Computed values

With r²SCAN, we obtain for a (10-11) surface slab of O2 Zr3 (about 12 Å thick, with Ti for the outermost Zr) a net spin moment of 0.1 μB per atom.

Calculations on Pt substituting for Pd (site 2 of 3) in Pd3Cu3In2 in Pmmm (1 in 12) with HISS yield a density of states within about 0.4 eV of the Fermi energy of 0.247 states/eV per atom.